## Ba4PI5 [C2/m]
r²SCAN results
remark: doubtful
directionally averaged hole effective mass (harmonic mean): 3.550 m_0

## Sn2BO3Cl [P321]
MGGAC results
directionally averaged hole effective mass (harmonic mean): 0.991 m_0

## GaAlTe3 [Cc]
LAK results
directionally averaged hole effective mass (harmonic mean): 0.376 m_0

## Pd2GeO6 [C2/m], freestanding sheet, 3 ML
rVV10 results
directionally averaged hole effective mass (harmonic mean): 2.118 m_0

## Sr5Nb4O15 [P-3m1]
r²SCAN results
directionally averaged hole effective mass (harmonic mean): 1.431 m_0

## HfZrTi2S8 [C2/m], freestanding sheet, thickness 1 layer
rVV10 results
directionally averaged hole effective mass (harmonic mean): 0.206 m_0

## Sr4NiS6 [R-3c]
PBEsol results
directionally averaged hole effective mass (harmonic mean): 0.665 m_0

## Ge2ZrF8 [C2/m], freestanding sheet, 3 ML
r2SCAN+rVV10 results
remark: doubtful
directionally averaged hole effective mass (harmonic mean): 1.715 m_0

## Tl2PtBr4 [P4/mmm]
PBEsol results
directionally averaged hole effective mass (harmonic mean): 0.450 m_0

## CsInBr3 [P-1]
r²SCAN results
remark: doubtful
directionally averaged hole effective mass (harmonic mean): 2.015 m_0

## ZnCd3Hg2O6 [Cm]
r²SCAN results
remark: doubtful
directionally averaged hole effective mass (harmonic mean): 1.063 m_0

## YTaO4 [I41/amd]
r2SCAN+rVV10 results
remark: doubtful
directionally averaged hole effective mass (harmonic mean): 5.028 m_0

## FrMnBr3 [P63/mmc]
r²SCAN results
remark: not the ground state; doubtful
directionally averaged hole effective mass (harmonic mean): 1.288 m_0

## Ag2InBSe4 [I-4]
PBEsol results
directionally averaged hole effective mass (harmonic mean): 0.611 m_0

## CsRbPdSe2 [Imm2]
r²SCAN results
directionally averaged hole effective mass (harmonic mean): 1.232 m_0

## Y2In2SeS5 [Cm]
r2SCAN+D3(BJ) results
directionally averaged hole effective mass (harmonic mean): 0.846 m_0
formation energy referenced to the P3m1 phases of YInSe3 and YInS3: 15.62 meV per atom

## AlNbO4 [C2/c]
vdW-DF-cx results
directionally averaged hole effective mass (harmonic mean): 1.101 m_0

## Lu6In2S11O [P1]
r²SCAN results
directionally averaged hole effective mass (harmonic mean): 1.692 m_0
formation energy referenced to the R-3 phases of Lu3InO6 and Lu3InS6: 37.47 meV per atom

## K2Cu2Si3C [I4mm]
HSE06 results
directionally averaged hole effective mass (harmonic mean): 0.714 m_0

## Cd2Mg2SSe3 [Cm]
r²SCAN results
directionally averaged hole effective mass (harmonic mean): 0.470 m_0

## HfSnPtS2Se4 [Cm]
r2SCAN+D3(BJ) results
remark: doubtful
directionally averaged hole effective mass (harmonic mean): 0.904 m_0

## TlHClBr [Cm]
HLE17 results
remark: doubtful
directionally averaged hole effective mass (harmonic mean): 3.510 m_0

## YBr3 [R-3], freestanding sheet, thickness 1 layer
r2SCAN+D3(BJ) results
remark: doubtful
directionally averaged hole effective mass (harmonic mean): 1.405 m_0

## Cs4RhO4 [C2/m]
mBEEF results
remark: doubtful
directionally averaged hole effective mass (harmonic mean): 3.005 m_0